Computed values

Calculations on AuGeTe (P3m1) with DFT-r2SCAN yield a minimum gold–germanium bond distance d_min of 2.67 Å and a minimum gold–tellurium bond distance d_min of 2.88 Å.